Simulation summary

With r²SCAN ΔSCF on r²SCAN+rVV10 geometries, we obtain for a C atom (in CH3In; bonded to 3 H and In) of reacted InMe3 (split into CH3In (on C and Si), CH3 (on Si) and CH3 (on C)) on bare 4H-SiC(11$\bar{2}$0) (surface coverage 0.93 nm⁻²) (remark: not checked against measurements; other products may be lower) a C 1s core-level shift (CLS) referenced to C with 3 H and one In as bonded neighbors in the free TMIn molecule of -0.52 eV, an initial-state effect on the C 1s CLBE shift, referenced to C bonded to 3 H and In in InMe3 vapor of 1.04 eV and a final-state (screening) part of the C 1s shift relative to C bonded to 3 H and In in gaseous InMe3 of -1.56 eV.
With r²SCAN ΔSCF on r²SCAN+rVV10 geometries, we obtain for a C atom (bonded to 3 H and N; C-N 1.45 Å; one of 8 alike) of intact adsorbed Ta(NMe2)5 on clean NiSi(010) slab (Miller indices referred to the Pnma cell with b shortest) (surface coverage 0.44 nm⁻²) (remark: not checked against measurements; the thin slab distorts; the surface is metastable, as it has a lower form; at best metastable, as a reacted form is lower; the hole is probably overscreened in this small cell; a charge-transfer final state, so the main line may lie higher) a C 1s XPS chemical shift vs. C bonded to 3 H and N in gas-phase Ta[N(CH3)2]5 (adsorbate-free surface work function added) of 0.93 eV and a final-state (screening) part of the C 1s shift (relative to C bonded to 3 H and N in gaseous Ta(NMe2)5, after adding the adsorbate-free surface's work function) of -1.22 eV.
Calculations on a C atom (bonded to 3 H and C) of intact adsorbed EtSH on clean GaN(10$\bar{1}$0) slab (surface coverage 1.01 nm⁻²) with HSE06 ΔSCF on r²SCAN+rVV10 geometries (remark: not checked against measurements; at best metastable, as a reacted form is lower) yield a C 1s core-level shift vs. C bonded to 3 H and C in gaseous EtSH of -0.37 eV.
With r²SCAN ΔSCF on r²SCAN+rVV10 geometries, we obtain for a C atom (bonded to 2 O and C, and to O of the surface) of intact adsorbed CF3COOH on bare monoclinic HfO2(-111) (coverage 0.76 per nm²) (remark: not checked against measurements; at best metastable, as a reacted form is lower; a bond of the surface opens) a C 1s core-level shift (CLS) from the line of C with bonds to 2 O and to C in gas-phase CF$_{3}$COOH of -1.59 eV, a C 1s BE shift due to initial-state effects (ref. C bound to 2 O and C in CF$_{3}$COOH vapour) of 0.51 eV and a final-state contribution to the C 1s core-level shift relative to C bonded to 2 O and C in gas-phase CF$_{3}$COOH of -2.10 eV.
Calculations on a C atom (in a molecule with no bond to the surface; bonded to 2 H, C and Ru; one of 2 alike) of intact adsorbed (2,4-dimethylpentadienyl)(ethylcyclopentadienyl)ruthenium on β-Si3N4(0001) with 6.0 NH2 and 6.0 NH per nm² (coverage 0.67 per nm²) with HSE06 ΔSCF on r²SCAN+rVV10 geometries (remark: not checked against measurements) yield a core-level C 1s binding-energy shift (relative to C bonded to 2 H, C and Ru in gaseous Ru(EtCp)(dmpd)) of -0.68 eV.
Calculations on a C atom (in C8H24N4Ta; bonded to 3 H and N; one of 8 alike) of the adsorbed product of the step O-H* + Ta(NMe2)5 → O-Ta(NMe2)4* + HNMe2 on Ge(100)-(2×1) with every dimer capped by one OH and one H, the OH groups aligned on one side of the row (surface coverage 0.78 nm⁻²) with PBEsol ΔSCF on r²SCAN+rVV10 geometries (remark: not checked against measurements; the product may have lower forms) yield a C 1s XPS binding-energy shift relative to C bonded to 3 H and N in gas-phase pentakis(dimethylamino)tantalum of -0.49 eV.
With HSE06 ΔSCF on r²SCAN+rVV10 geometries, we obtain for a C atom (bonded to 3 H and C; one of 2 alike) of intact adsorbed AlMe2(OiPr) on bare anatase-phase TiO$_{2}$ (101) substrate (surface coverage 0.86 nm⁻²) (remark: not checked against measurements) a C 1s BE shift from gas-phase Al(CH3)2(OiPr) (reference atom: C bonded to 3 H and C) of -0.53 eV.
With PBEsol ΔSCF on r²SCAN+rVV10 geometries, we obtain for a C atom (in C6H5CoO; bonded to H, 2 C and Co; one of 5 alike) of the adsorbed product of the step CoCp(CO)2 → Co(C5H5)(CO)* + CO* on clean (111) surface of copper (surface coverage 1.14 nm⁻²) (remark: not checked against measurements; not fully relaxed in its magnetic state; the product may have lower forms) a core-level C 1s binding-energy shift (relative to C bonded to H, 2 C and Co in gaseous CoCp(CO)2, after adding the adsorbate-free surface's work function) of -1.73 eV.